Computed values

1. K₂GeBr₄ (space group Fdd2, No. 43): r2SCAN+rVV10 ΔEf -1.4 eV per atom
2. In₂SiF₈ (space group C2/m, No. 12): r2SCAN+rVV10 ΔEf -2.9 eV per atom
3. C14H14F6N2O6S2 (space group P-1): r2SCAN+rVV10 ΔEf -0.7 eV per atom
4. Ni(N₂H₄)₃(NO₃)₂ (space group P3̄c1, No. 165): r2SCAN+rVV10 ΔEf -0.4 eV per atom; vs experimental value: Ni(N2H4)3(NO3)2 (phase not stated): formation enthalpy = -448.7 kJ/mol (298 K)
5. Ni₅Pt₆Al (space group C2/m, No. 12): r²SCAN ΔEf -0.3 eV per atom
6. Gd3MnGaS7 (space group P63): r²SCAN ΔEf -1.8 eV per atom
7. Cs₂VIBr₅ (space group I4mm, No. 107): r2SCAN+U+rVV10 ΔEf -1.4 eV per atom
8. ordered LaGaI₀.₅Br₀.₅ (space group P3m1, No. 156): r2SCAN+rVV10 ΔEf -1.4 eV per atom